Computed values

## ordered Ba0.8Sr0.2Ag [P4/mmm]
r2SCAN results
C_abs/V of a small sphere in water (400–700 nm): 20 μm²/μm³
C_abs/V of a small sphere in water (700–1350 nm): 18 μm²/μm³

## orthorhombic BaNi2P4
r2SCAN results
C_abs/V of a small sphere in water (400–700 nm): 16 μm²/μm³
C_abs/V of a small sphere in water (700–1350 nm): 8.1 μm²/μm³

## IrAl3 [P6_3/mmc]
r2SCAN results
C_abs/V of a small sphere in water (400–700 nm): 8.1 μm²/μm³
C_abs/V of a small sphere in water (700–1350 nm): 5.2 μm²/μm³

## LaPdCu4 [P-6m2]
r2SCAN results
C_abs/V of a small sphere in water (400–700 nm): 21 μm²/μm³
C_abs/V of a small sphere in water (700–1350 nm): 5.3 μm²/μm³

## Au7In2SnBi2 [C2/m]
r2SCAN results
C_abs/V of a small sphere in water (400–700 nm): 15 μm²/μm³
C_abs/V of a small sphere in water (700–1350 nm): 2.5 μm²/μm³

## PdAu2 [R-3m]
r2SCAN results
C_abs/V of a small sphere in water (400–700 nm): 22 μm²/μm³
C_abs/V of a small sphere in water (700–1350 nm): 4.1 μm²/μm³

## Pd8InTe2 [C2/m]
r2SCAN results
C_abs/V of a small sphere in water (400–700 nm): 19 μm²/μm³
C_abs/V of a small sphere in water (700–1350 nm): 4.1 μm²/μm³

## CuZn3 [Cmcm]
r2SCAN results
C_abs/V of a small sphere in water (400–700 nm): 11 μm²/μm³
C_abs/V of a small sphere in water (700–1350 nm): 4.0 μm²/μm³

## Ti5Sb3P [P6_3/mcm]
r2SCAN results
C_abs/V of a small sphere in water (400–700 nm): 15 μm²/μm³
C_abs/V of a small sphere in water (700–1350 nm): 5.4 μm²/μm³

## Ca6Ag5In [Cmmm]
r2SCAN results
C_abs/V of a small sphere in water (400–700 nm): 44 μm²/μm³
C_abs/V of a small sphere in water (700–1350 nm): 5.7 μm²/μm³

## Zr5Ga2Se2 [Cmce]
r2SCAN results
C_abs/V of a small sphere in water (400–700 nm): 16 μm²/μm³
C_abs/V of a small sphere in water (700–1350 nm): 6.0 μm²/μm³

## IrCuZnGa [F-43m]
r2SCAN results
C_abs/V of a small sphere in water (400–700 nm): 28 μm²/μm³
C_abs/V of a small sphere in water (700–1350 nm): 3.4 μm²/μm³

## Y2Ni4RhSi3 [P-4m2]
r2SCAN results
C_abs/V of a small sphere in water (400–700 nm): 22 μm²/μm³
C_abs/V of a small sphere in water (700–1350 nm): 6.0 μm²/μm³

## La4CSe2S [P2/m]
r2SCAN+rVV10 results
C_abs/V of a small sphere in water (400–700 nm): 13 μm²/μm³
C_abs/V of a small sphere in water (700–1350 nm): 18 μm²/μm³

## La2Pd5Pt5 [Pmmm]
r2SCAN results
C_abs/V of a small sphere in water (400–700 nm): 14 μm²/μm³
C_abs/V of a small sphere in water (700–1350 nm): 4.4 μm²/μm³

## Sr2AgAu6Ge [C2/m]
r2SCAN results
C_abs/V of a small sphere in water (400–700 nm): 26 μm²/μm³
C_abs/V of a small sphere in water (700–1350 nm): 4.6 μm²/μm³